According to DFT (r2SCAN), Ir2 Mg2 Pt1 Y3 Zn1 [Amm2] has a Fermi-level density of states g(E_F) in the presence of SOC of 0.55 per eV per atom and a cohesive energy per atom with spin-orbit coupling (SOC) of 4.70 eV/atom.

According to DFT (r2SCAN), Ge1 Ir2 Mg1 [P4/mmm] has a Fermi-level density of states g(E_F) in the presence of SOC of 0.31 per eV per atom.

At the DFT (r2SCAN) level, Au3 Ga1 Y4 [Pmm2] shows a Fermi-level density of states g(E_F) in the presence of SOC of 0.64 per eV per atom.

At the DFT (r2SCAN) level, Ir3 Ni1 Sb4 Sr2 [P-4m2] shows a Fermi-level density of states g(E_F) in the presence of SOC of 0.53 per eV per atom.

According to DFT (r2SCAN), Ga1 Sn1 Y1 [I4_1md] has a Fermi-level density of states g(E_F) in the presence of SOC of 0.41 per eV per atom.

At the DFT (r2SCAN) level, Rh2FeSn [Fm-3m] shows a Fermi-level density of states g(E_F) in the presence of SOC of 0.51 per eV per atom.

According to DFT (r2SCAN), Bi5Al2O12 [C2/m] has a Fermi-level density of states g(E_F) in the presence of SOC of 0.31 per eV per atom.

At the r2SCAN+rVV10 level, La8 S1 Sn3 Te4 [R-3m] shows a Fermi-level density of states g(E_F) in the presence of SOC of 0.34 per eV per atom.